DFT results

HSE06+D3(BJ) predicts that BiSbP2Te6 (Cm) (-3% biaxial strain in the (100) plane) has a computed energy band gap of 0.31 eV.

LDA gives MoHf11 (#71) a computed energy band gap of 0.00 eV.

HSE06 predicts that Cu2C2N2TeSe (#156) has a computed energy band gap of 2.28 eV.

MS-PBEl gives W4V2C3N3 (#156) a computed energy band gap of 0.00 eV.

HSE06 gives Cd3HgSe4 (#160) a computed energy band gap of 0.89 eV.

HLE17 gives SnMgSeTe (#186) (lattice fixed to that of CdSnSeTe) a computed energy band gap of 1.60 eV.

HSE06 gives β-ytterbium borate (remark: 4f levels left out) a computed energy band gap of 7.23 eV.

HSE06 predicts that TaTiRuO6 (#102) (biaxial ε∥ = -0.5%, (001) plane) has a computed energy band gap of 1.70 eV.

r²SCAN predicts that In2BSbAs2 (Imm2) (-0.5% uniaxial strain along [100]) has a computed energy band gap of 0.00 eV.

HSE06 gives B2Al3NP4 (R3m) a computed energy band gap of 0.77 eV.

r²SCAN predicts that Ba5Hf4O13 (I4/mmm) (+2% uniaxial strain along [001], other dimensions held) has a computed energy band gap of 4.12 eV.

HSE06 gives GaPdBa (#14) a computed energy band gap of 0.00 eV.